Computed values

compound & symmetry & case & method & remark & result \\
\hline
HfZrO4 & Pc & Co on Hf's site, polar orthorhombic phase, Hf and Zr in alternate (001) planes, charge 0, spin 5/2, about C1 symmetry, nucleus: O with 1 Co at 2.05 Å, 2 Zr at 2.13 to 2.25 Å and 1 Hf at 2.26 Å, 2.05 Å from the atom with the most spin & DD-PBE0 on HSE06 geometries & a lower, rearranged state exists & a_iso(¹⁷O) -10.6 MHz; uniaxial hyperfine constant b of the oxygen-17 nucleus (A∥ = a + 2b) -4.14 MHz; ¹⁷O C_Q -2.07 MHz; spin density integrated over the atom's Voronoi cell 0.146 electrons \\
Si-doped BP (F-43m, 6.25% of P sites substituted, 2.7×10²¹ cm⁻³) & - & periodic array of neutral dopants, at the undoped r2SCAN lattice, no spin-orbit coupling & r2SCAN & not checked against measurements & energy of the VBM above the Fermi level for the undoped host at the same hole concentration, assuming rigid bands 0.552 eV; rigid-band DOS at E_F of the host at the same p-type carrier concentration 7.8e+21 per eV per cm³ \\
HfO₂ (polar orthorhombic Pca2₁) doped with Sc on 12.5% of the cation sublattice and charge-balanced by vacancies on 3.12% of O sites & - & (001) film at 0% biaxial strain, one quasi-random Hf28Sc4O62 cell, uniform polarization reversal with the polar and spacer layers swapping roles & r2SCAN+rVV10 & this method missed its lab check; real films switch at far lower fields & E_c (intrinsic, max. path slope, forward) 11.5 MV/cm; theoretical intrinsic coercivity from the steepest slope of the polarization-reversal path, backward 14.2 MV/cm \\
Al(CH₃)₂* → Al(CH₃)* + CH₃* on the Al/Cu-terminated θ-CuAl₂(101) surface & - & - & rev-vdW-DF2 & this method puts whole depositions too far uphill & surface reaction energy ΔE, each adsorbate in its own cell -0.08 eV \\
Al₄Sb₃As & P4̄3m, no. 215 & Al-site P, an ordered alloy & DD-RSH-CAM & - & shortest P–Sb separation, defect charge 0 2.60 angstrom; displacement of P from the lattice site in charge state 0 0.11 angstrom \\
first TS in the Si-O bond-breaking reaction of H₂F₃⁻(aq) with the SiO₂ model cluster Si(OH)F₂-OSi(OH)₃ & - & 3 further explicit waters, etchant at 1 mol/L, associative path; at this point: Si-F forms & ωB97M-V/SMD//B3LYP-D4 & - & Wiberg bond order between the central Si and the leaving O 0.73; IAO partial charge of the central Si 2.03 e; IAO charge on the leaving O -1.02 e; Wiberg bond order of the Si–F bond being formed 0.19 \\
α-aluminum trifluoride & - & Al-site Nb & HSE06 & less sure for a partly filled d or f shell; the host's gap may be too narrow & trap level E_t − E_v (+2/+1) 3.75 eV; trap depth E_c − E_t (+2/+1) 6.79 eV; trap level E_t − E_v (+1/0) 5.95 eV; trap depth E_c − E_t (+1/0) 4.59 eV; trap level E_t − E_v (0/-1) 8.74 eV; trap depth E_c − E_t (0/-1) 1.80 eV \\
the aqueous equilibrium [Mo(H2O)6]³⁺ + C6H4O2²⁻ ⇌ [Mo(C6H4O2)(H2O)4]⁺ + 2 H2O & - & ligand, in any protonation state: catecholate & ωB97M-V/SMD//B3LYP-D4 with no outer waters & this method missed its lab check; the method's mean absolute error on like measurements is 9.3 log units; a structure keeps a stray imaginary mode & decadic logarithm of the complexation constant at 25 °C 41.1; standard Gibbs free energy change for the reaction at 25 °C -234.8 kJ/mol \\